crystal  case  method  remark  result
bare Cu(111) slab  one impact of a neutral 50 eV Ar atom, incident angle 75° (0° = normal), undeflected path 1.76 Å from one Cu and 1.16 Å from a second, both in the top layer, sample at 0 K, depths referenced to the topmost host atom, negative outward  r²SCAN molecular dynamics  one trajectory, not a mean  E_k(slab) after 0.8 fs 0.00 eV; E_k(slab) after 5 fs 0.00 eV; E_k(slab) after 9.2 fs 0.00 eV; E_k(slab) after 13.4 fs 0.00 eV; E_k(slab) after 17.6 fs 0.00 eV; E_k(slab) after 21.8 fs 0.00 eV
F-terminated Si(100)-(2×1) (one F per dimer atom)  one impact of a neutral 25 eV Cl atom, perpendicular incidence, target point 0.1 Å from the highest Si, line 0.59 Å from F lying 1.5 Å above the top and 0.10 Å from Si lying at the top, substrate at 0 K, depth zero at the host's highest atom and negative above it  r²SCAN molecular dynamics  one trajectory, not a mean  E_k(slab) after 0.8 fs 0.00 eV; E_k(slab) after 6.2 fs 0.00 eV; E_k(slab) after 11.6 fs 0.01 eV; E_k(slab) after 17.3 fs 0.66 eV; E_k(slab) after 21 fs 3.51 eV; E_k(slab) after 25.3 fs 10.36 eV
rearranged a-Si3N4 slab with NH2 and NH species  one impact of a neutral 25 eV H atom, normal incidence, impact parameters 1.12 Å to N (4.2 Å deep) and 0.41 Å to Si (5.2 Å deep), slab at 0 K, depth measured from the topmost host atom, positive inward  r²SCAN molecular dynamics  one trajectory, not a mean; a learned potential made the glass  E_k(slab) after 5.6 fs 0.00 eV; E_k(slab) after 6.5 fs 0.01 eV; E_k(slab) after 8.5 fs 0.51 eV; E_k(slab) after 13.1 fs 1.68 eV; E_k(slab) after 20 fs 0.83 eV; E_k(slab) after 26.2 fs 0.95 eV
F-bearing amorphous SiO2, rearranged  one impact of a neutral 50 eV Ar atom, normally incident, impact parameters 0.81 Å (F, at the top) and 1.47 Å (Si, 1.3 Å below the top), 0 K, depth zero at the highest host atom, positive inward, negative outward  r²SCAN molecular dynamics  the total energy wasn't well conserved; one trajectory, not a mean; a learned potential made the glass  E_k(slab) after 0.8 fs 0.00 eV; E_k(slab) after 5 fs 0.00 eV; E_k(slab) after 9.2 fs 0.03 eV; E_k(slab) after 13.6 fs 1.61 eV; E_k(slab) after 16.6 fs 7.24 eV; E_k(slab) after 18.9 fs 12.44 eV
hydroxylated m-HfO2 (-111) bearing 2.3 on-top and 2.3 bridge-bonded OH/nm², after replacement of OH by F at 4.6/nm²  one impact of a neutral 25 eV Ar atom, incident along the surface normal, on a trajectory passing 1.81 Å from the O atom 0.2 Å below the top and 0.91 Å from the O atom 1.0 Å below the top, substrate at 0 K, depth measured down from the topmost host atom, negative above it  r²SCAN molecular dynamics  one trajectory, not a mean  E_k(slab) after 1.2 fs 0.00 eV; E_k(slab) after 7.1 fs 0.00 eV; E_k(slab) after 13 fs 0.00 eV; E_k(slab) after 18.9 fs 0.02 eV; E_k(slab) after 24.9 fs 0.22 eV; E_k(slab) after 32.8 fs 3.53 eV
p(2×2) buckled-dimer model of the bare Si0.5Ge0.5(100) surface  one impact of a neutral 35 eV Ar atom, incidence along the surface normal, impact parameter 0.80 Å with respect to first-layer Ge and 1.81 Å with respect to Ge at 1.5 Å depth, surface temperature 0 K, depth counted downward from the top host atom  r²SCAN molecular dynamics  one trajectory, not a mean  E_k(slab) after 224.9 fs 9.11 eV; E_k(slab) after 434.9 fs 7.97 eV
pristine TiN(100)  one impact of a neutral 50 eV Ar atom, normal incidence, aimed 0.1 Å from the center of the widest gap in the top layer, impact parameters 1.40 and 1.58 Å to two top-layer N atoms, slab temperature 0 K, depth measured from the topmost host atom (negative above it)  r²SCAN molecular dynamics  one trajectory, not a mean  E_k(slab) after 29.7 fs 15.73 eV; E_k(slab) after 94.5 fs 10.99 eV; E_k(slab) after 137.8 fs 16.20 eV; E_k(slab) after 159.8 fs 19.41 eV; E_k(slab) after 190.6 fs 18.99 eV; E_k(slab) after 232.2 fs 15.15 eV
freestanding 1L h-BN  one impact of a neutral 35 eV Ar atom, normal incidence, on a line 0.71 Å from B and 0.73 Å from N, both at the top, slab at 0 K, depth measured down from the highest host atom, negative above it  r²SCAN molecular dynamics  one trajectory, not a mean  E_k(slab) after 64.5 fs 15.50 eV; E_k(slab) after 105 fs 16.00 eV; E_k(slab) after 141.1 fs 19.47 eV; E_k(slab) after 176 fs 15.66 eV; E_k(slab) after 208 fs 13.10 eV; E_k(slab) after 249.4 fs 14.36 eV
Mo(110) with 0.5 ML O in threefold hollows, (2×1)  one impact of a neutral 15 eV Ar atom, incident along the normal, on a line that passes 0.97 Å from Mo 0.1 Å below the top and 1.70 Å from Mo at the top, slab at 0 K, depths below the host's highest atom, negative above it  r²SCAN molecular dynamics  one trajectory, not a mean  E_k(slab) after 162.9 fs 4.40 eV; E_k(slab) after 288.9 fs 3.19 eV